Calculated properties

Crystal	Space group	Case	Method	Remark	Result
InGa2N3	I-4m2	-	DFT (r2SCAN)	-	harmonic mean of the directional hole effective masses 0.262 m_0
LiZnNbO4	P4122	-0.8% uniaxial strain along [001]	DFT-PBEsol	-	harmonic mean of the directional hole effective masses 2.381 m_0; energy relative to the unstrained structure 0.214 meV/atom; axial stress under uniaxial loading (tensile positive) -0.666 GPa
Bi4NO4I	C2/m	-	DFT-PBEsol	-	harmonic mean of the directional hole effective masses 1.010 m_0
InGaAl2O6	R3	+1% biaxial strain in the (0001) plane, other dimensions held	DFT-PBE	doubtful	harmonic mean of the directional hole effective masses 1.769 m_0
BiSbS3	C2, monoclinic	biaxially strained by +1.2% in the (100) plane	PBE+D3(BJ)	doubtful: it relaxed to a cell whose proportions differ from the given one's by over 8%	harmonic mean of the directional hole effective masses 0.660 m_0; energy relative to the unstrained structure 1.523 meV/atom; average in-plane stress (tensile positive) 0.824 GPa
YBiAlN3	Imm2	at 4 GPa	DFT-PBE	-	harmonic mean of the directional hole effective masses 0.351 m_0
GeSiN2O	Cm, monoclinic	uniaxial [100] strain of -1%	DFT (LDA)	doubtful	harmonic mean of the directional hole effective masses 2.946 m_0
Pb2ZrGeO6	Amm2	-	DFT (LDA)	-	harmonic mean of the directional hole effective masses 0.530 m_0
Tl2MgZnH6	Fm-3m	+0.8% biaxial strain in the (110) plane	DFT (LDA)	doubtful	harmonic mean of the directional hole effective masses 0.676 m_0
Cd2ZnTe3	Cm	+0.5% uniaxial strain along [001]	mBJ	-	harmonic mean of the directional hole effective masses 0.321 m_0
CdPTe3	C2/m	-	r²SCAN+D3(BJ)	doubtful	harmonic mean of the directional hole effective masses 0.431 m_0
Ga7AlP3As5	Cm, monoclinic	-	PBE+D3(BJ)	-	harmonic mean of the directional hole effective masses 0.125 m_0
W3MoO12	P4, tetragonal	biaxially strained by -3% in the (001) plane	r²SCAN+rVV10	-	harmonic mean of the directional hole effective masses 0.936 m_0; energy relative to the unstrained structure 17.99 meV/atom; average in-plane stress (tensile positive) -7.798 GPa
GeSn2SSe2	P3m1, trigonal	-	r²SCAN+rVV10	doubtful: the gap is so narrow that the bands may be inverted	harmonic mean of the directional hole effective masses 0.225 m_0
RuAs4	P-1, triclinic	-	DFT-PBEsol	-	harmonic mean of the directional hole effective masses 0.545 m_0
Cu2InScO4	P-31m, trigonal	uniaxial [0001] strain of -1.5%	DFT-PBE	-	harmonic mean of the directional hole effective masses 2.365 m_0; energy relative to the unstrained structure 2.401 meV/atom; axial stress under uniaxial loading (tensile positive) -3.678 GPa
Mg3SSeTe	P3m1, trigonal	-	WC	-	harmonic mean of the directional hole effective masses 0.460 m_0
CuAu-ordered GaAlAs2	P-4m2	-	DFT (LDA)	-	harmonic mean of the directional hole effective masses 0.155 m_0
Pb2SnI6	P3m1, trigonal	biaxially strained by +4.5% in the (0001) plane	rev-vdW-DF2	-	harmonic mean of the directional hole effective masses 1.458 m_0
NaBiSSe	I4_1md, tetragonal	-	DFT-PBE	-	harmonic mean of the directional hole effective masses 0.146 m_0
Al4As3Sb	R3m, rhombohedral	at 8 gigapascals	DFT (LDA)	-	harmonic mean of the directional hole effective masses 0.276 m_0
cubic strontium titanium oxide	Pm-3m, cubic	-	PBEsol+U	doubtful	harmonic mean of the directional hole effective masses 1.122 m_0
Mo2Se3Te	P-3m1, trigonal	-	PBE+D3(BJ)	doubtful: the gap is so narrow that the bands may be inverted	harmonic mean of the directional hole effective masses 1.534 m_0
PbZrO3	Amm2	-3% biaxial strain in the (001) plane	vdW-DF	-	harmonic mean of the directional hole effective masses 0.617 m_0
W2Se3S	-	sheet, +2% biaxial strain in its plane	DFT-PBEsol	doubtful	harmonic mean of the directional hole effective masses 0.413 m_0
YIn2N3	Immm, orthorhombic	lattice parameters set to YSc2N3 values	DFT-PBE	-	harmonic mean of the directional hole effective masses 0.465 m_0
YAl3N4	P3m1, trigonal	lattice parameters set to ScAl3N4 values	DFT-PBEsol	-	harmonic mean of the directional hole effective masses 0.725 m_0
yttrium orthoaluminate (YAlO3)	I4/mcm, tetragonal	-	DFT (r2SCAN)	doubtful	harmonic mean of the directional hole effective masses 1.917 m_0
Ga4Al2P3Sb3	P-4m2, tetragonal	uniaxial [110] strain of -1.2%	PW91	doubtful: the gap is so narrow that the bands may be inverted	harmonic mean of the directional hole effective masses 0.091 m_0
NaLiS2	P6_3/mmc, hexagonal	-	DFT-PBEsol	-	harmonic mean of the directional hole effective masses 0.716 m_0; elastic modulus C11 57.67 GPa; elastic modulus C12 26.48 GPa; elastic modulus C13 15.45 GPa; elastic modulus C33 61.14 GPa
SrAl2HfO6	P4/mmm, tetragonal	-	DFT-PBEsol	-	harmonic mean of the directional hole effective masses 0.819 m_0
Cd4ZnSe5	I-4m2	-	DFT-PBEsol	-	harmonic mean of the directional hole effective masses 0.148 m_0